Calculated properties

K2SCl6 [C2/m]
functional: r2SCAN
remark: doubtful
conduction-band effective mass: 0.51 m_e

CuAg3Br4 [P-43m]
functional: GFN1-xTB (tight binding)
conduction-band effective mass: 0.60 m_e

CaAl4As4Se [R3m]
functional: optB88-vdW
conduction-band effective mass: 0.13 m_e

HfSi2C3 [P3m1]
functional: r²SCAN+D3(BJ)-ATM
remark: doubtful
conduction-band effective mass: 0.69 m_e

Be3Zn2SeTe4 [R3m]
functional: PBEsol
conduction-band effective mass: 0.18 m_e

CdInSbS [R3m]
functional: mBJ
conduction-band effective mass: 0.13 m_e

CaBO3 [P1]
functional: SCAN+rVV10
conduction-band effective mass: 3.85 m_e

Sr2AlBiO6 [I4/m]
functional: HLE16
conduction-band effective mass: 0.47 m_e

AsAt3 [R-3]
functional: LDA
conduction-band effective mass: 0.36 m_e

PbCdTe2 [P3m1]
functional: mTASK
conduction-band effective mass: 0.39 m_e

ZrSnBr8 [P2]
functional: r²SCAN+D3(BJ)
remark: doubtful
conduction-band effective mass: 2.31 m_e

Cs4ZnAsP [R3m]
functional: mBJ
conduction-band effective mass: 0.39 m_e

ordered MgSe0.5Te0.5 [P4/mmm]
functional: TASK
conduction-band effective mass: 0.29 m_e

NaVOBr3Cl [P1]
functional: rVV10
remark: doubtful
conduction-band effective mass: 1.45 m_e

AuCuAl2Se4 [I-4]
functional: r2SCAN
conduction-band effective mass: 0.13 m_e

ordered Mg0.25Hg0.25Zn0.5S [I-42m]
functional: AK13
conduction-band effective mass: 0.43 m_e

SnHfO3 [P21/m]
functional: PBEsol
conduction-band effective mass: 1.05 m_e

CsIrS2 [R-3m]
functional: PBEsol
conduction-band effective mass: 0.36 m_e

Sn3GeRuP4 [P1]
functional: LAK
conduction-band effective mass: 0.27 m_e

BaIn2Se4 [I422]
functional: rev-vdW-DF2
conduction-band effective mass: 0.22 m_e

Pb2SnI6 [C2/m]
functional: r²SCAN+rVV10
conduction-band effective mass: 0.36 m_e

Li2HgSiSe4 [I-42m]
functional: rMS-RPBEl
conduction-band effective mass: 0.19 m_e

Mg5OSe4 [I-4m2]
functional: LDA
conduction-band effective mass: 0.17 m_e

Sn2HfSiO8 [C2/m]
functional: PBEsol
conduction-band effective mass: 0.30 m_e

Li2KInCl6 [R-3]
functional: PBEsol
conduction-band effective mass: 0.81 m_e

Mg2HgZn3Se6 [P3m1]
functional: r²SCAN-L
conduction-band effective mass: 0.13 m_e

MgHgTe2 [Cm]
functional: PBEsol
conduction-band effective mass: 0.07 m_e

MgZn5Te6 [P3m1]
functional: r2SCAN
conduction-band effective mass: 0.12 m_e

Mo4Sn3PbO16 [R3]
functional: r2SCAN
conduction-band effective mass: 4.63 m_e

ordered Mg0.5Zn0.5SiP2 [I-4]
functional: N12
conduction-band effective mass: 0.35 m_e

Y2ScInN4 [Cmmm]
functional: HSE06
conduction-band effective mass: 0.32 m_e

KLaBaF6 [P3]
functional: PBEsol+D3(BJ)
remark: doubtful
conduction-band effective mass: 4.79 m_e